Calculations on kesterite Cu2ZnSnS4 with GGA-PBEsol yield an a of 5.376 Å, a c-axis lattice parameter of 10.76 Å, a calculated density of 4.692 g/cm^3, a ⟨dNN⟩ of 2.302 Å and an average distance d_avg from S to the 4 nearest atoms of 2.331 Å. In experiments on it, a = 5.424, c = 10.861 Å (kesterite) and the density is 4.404 g/cm³ (single crystal).
Calculations on a nanosheet of WSeTe with rVV10 yield an a of 3.469 Å, a ⟨dNN⟩ of 2.644 Å and a vertical distance between the top and bottom atoms of 3.532 Å.